PET-OMat-S (machine-learned potential) predicts that monoclinic Ag₂Al (010) (P2₁/m, No. 11) (film 10.4 angstroms in thickness) has a surface energy σ of 0.89 J/m2.